Mo3Al [Pm-3n], He trapped at a vacancy of Al, He next to 12 Mo by r²SCAN (remark: not checked against measurements) -> interstitial He–vacancy binding energy without zero-point correction (positive = attractive) 2.69 eV, E_bind(He_i–vacancy) incl. ZPE (attraction positive) 2.72 eV